First-principles data

* Sn interstitial in a-W<sub>39</sub>Si<sub>23</sub>N<sub>38</sub>, geometry-optimized from the largest cavities, site average: r²SCAN (remark: a learned potential made the glass) electrons lost by Sn at the lowest-barrier hop's transition state (Bader analysis) 0.89 e, Bader volume of Sn at the saddle point of the lowest-barrier hop 18.5 Å3, magnetic moment of Sn at the easiest hop's saddle 0 μB, shortest interatomic distance to Sn at the saddle point of the minimum-barrier jump 2.10 Å
* Ta2C (P-3m1), Sn on C's site: r²SCAN QTAIM atomic charge q(Sn) -0.73 e, local magnetic moment on Sn 0 μB, relaxation volume ΔV<sub>rel</sub> 21.0 Å3, minimum Sn-Ta distance 2.50 Å, minimum Sn-C distance 3.14 Å